Task: estimate the r2SCAN result for MgRh2Si (Fm-3m).
Answer: energy of formation -0.80 eV per atom

Task: estimate the r2SCAN+rVV10 result for TiP-type HfAs (P63/mmc).
Answer: computed band gap 0.00 eV